DFT results

MgZn₃SnSiO₈ (R3m) by r2SCAN meta-GGA → maximum phonon frequency at Γ (simulation cell) 783.5 1/cm, mixing enthalpy with respect to F4̄3m Mg₄SnSiO₈ and F4̄3m Zn₄SnSiO₈ -2.329 meV/atom
SiGe₃ (P4̄m2) by DFT (PBEsol) → maximum phonon frequency at Γ (simulation cell) 394.6 1/cm, ΔH_mix from the Fd3̄m end members Si and Ge 14.98 meV/atom